Computed values

Na$_4$BeBr$_6$ [Cc] | r2SCAN+rVV10 | distance between the nearest beryllium and bromine atoms: 2.18 Å | distance between the nearest sodium and bromine atoms: 2.77 Å
Ba$_3$SrPa$_2$O$_9$ [C2] | r2SCAN | distance between the nearest protactinium and oxygen atoms: 2.10 Å | distance between the nearest strontium and oxygen atoms: 2.47 Å | distance between the nearest barium and oxygen atoms: 2.65 Å
CeBC [P2$_1$2$_1$2$_1$] | r2SCAN | distance between the nearest boron and carbon atoms: 1.47 Å | distance between the nearest cerium and carbon atoms: 2.48 Å
SrYAl$_3$O$_7$ [Cmm2] | r2SCAN | distance between the nearest aluminum and oxygen atoms: 1.72 Å | distance between the nearest yttrium and oxygen atoms: 2.24 Å | distance between the nearest strontium and oxygen atoms: 2.52 Å
MnB2 [Immm] | r2SCAN | shortest B–B distance: 1.78 Å | distance between the nearest manganese and boron atoms: 2.04 Å
LaCoSn [C2/m] | r2SCAN | distance between the nearest lanthanum and cobalt atoms: 2.39 Å | distance between the nearest cobalt and tin atoms: 2.60 Å
W$_2$MoAl [Ama2] | r2SCAN | distance between the nearest tungsten and molybdenum atoms: 2.47 Å | shortest W–W distance: 2.49 Å | distance between the nearest molybdenum and aluminum atoms: 2.76 Å
La2H2TeS [P-3m1] | r2SCAN | distance between the nearest lanthanum and hydrogen atoms: 2.40 Å | distance between the nearest lanthanum and sulfur atoms: 3.04 Å | distance between the nearest hydrogen and tellurium atoms: 3.27 Å
Mn$_2$NiPtSb$_2$ [R3m] | r2SCAN | distance between the nearest manganese and nickel atoms: 2.53 Å | distance between the nearest nickel and antimony atoms: 2.53 Å | distance between the nearest manganese and platinum atoms: 2.65 Å
CoPtCl$_6$ [C2/c] | r2SCAN+U+rVV10 | distance between the nearest platinum and chlorine atoms: 2.33 Å | distance between the nearest cobalt and chlorine atoms: 2.44 Å
Ca3Ta3VN8 [R-3m] | r2SCAN | distance between the nearest vanadium and nitrogen atoms: 2.09 Å | distance between the nearest tantalum and nitrogen atoms: 2.10 Å | distance between the nearest calcium and nitrogen atoms: 2.40 Å
Au$_3$GeBi [Imma] | r2SCAN | distance between the nearest gold and germanium atoms: 2.50 Å | distance between the nearest gold and bismuth atoms: 3.09 Å
Ba$_2$AlV$_2$F$_{11}$ [P3$_2$] | r2SCAN+U | distance between the nearest aluminum and fluorine atoms: 1.73 Å | distance between the nearest vanadium and fluorine atoms: 2.03 Å | distance between the nearest barium and fluorine atoms: 2.60 Å
Y2Mg3Cu4 [C2/m] | r2SCAN | shortest Cu–Cu distance: 2.33 Å | distance between the nearest magnesium and copper atoms: 2.65 Å | distance between the nearest yttrium and copper atoms: 2.82 Å
Ni3Pt4Sb [I4/mmm] | r2SCAN | distance between the nearest nickel and platinum atoms: 2.60 Å | distance between the nearest platinum and antimony atoms: 2.77 Å
C$_{16}$H$_{16}$BrNO$_4$ [Cc] | r2SCAN+rVV10 | distance between the nearest hydrogen and nitrogen atoms: 1.02 Å | distance between the nearest carbon and hydrogen atoms: 1.08 Å | distance between the nearest carbon and oxygen atoms: 1.24 Å | shortest C–C distance: 1.39 Å | distance between the nearest carbon and bromine atoms: 1.90 Å